formula & symmetry & theory & remark & net magnetic moment [μB/atom] \\
\hline
Ba$_{2}$Ni$_{3}$P$_{3}$ & Immm & r2SCAN & doubtful & 0.03 \\